TiS3 (P21/m), Rh incorporated on the S sublattice (Rh_S) (site 2 of 3), 1 in 24 by PET-OMat-S+D3(BJ) (machine-learned potential) → substitution energy 1.61 eV
MgCd3Hg4Te8 (Pm), neutral Cd vacancy (site 3 of 3), 32-atom cell by r2SCAN+rVV10 → calculated widest gap near the Fermi level 0.625 eV, calculated gap between filled and empty levels 0.000 eV
CaPb2O5 (P-1) by r2SCAN → energy of formation -1.59 eV per atom
TbH2O2Cl (P21/m), (010) face, 3.6 Å film by MACE-MPA-0 (machine-learned potential) (remark: not the ground state; doubtful: the cells may differ in a second way, such as a distortion that only some of them made, so their differences needn't come from the stated change) → surface energy 0.34 J/m²
Pd13In3 (Amm2) by PBEsol → density of states within about 0.4 eV of the Fermi level 0.854 states/eV per atom
Mg6ZnAl (C2/m), Ga incorporated on the Zn sublattice (Ga_Zn), 1 in 4 by r2SCAN → lattice constant a 6.105 Å, lattice constant b 6.104 Å, lattice constant c 9.224 Å, mean distance from the doped site to its 12 nearest neighbours 2.988 Å, change in volume per atom 0.265 %
Sc2AgZn (Pmma) by r2SCAN-L → calculated band gap 0.00 eV
Cs2Rb2Na4SeS3 (I4mm) by PBEsol → mean electron mass 0.26 electron masses
Zn2GaNO2 (Cmc21), (100) surface, 9.6 Å film by r2SCAN → ionization potential 5.74 eV
Sn7Si9 (Cm), neutral Sn-on-Si antisite (site 2 of 9), 48-atom cell, Si-rich by PET-OMat-S (machine-learned potential) → defect formation energy -0.30 eV
NbTe5 (Cmcm), neutral antisite Te on the Nb sublattice (Te_Nb), 36-atom cell, Nb-rich by r2SCAN+rVV10 (remark: doubtful: it includes the strain energy of another functional's geometry) → defect formation energy 3.52 eV
Li2CuSn2, (001) film, about 10 Å thick by HISS → density of states within about 0.2 eV of the Fermi level 0.431 states/eV per atom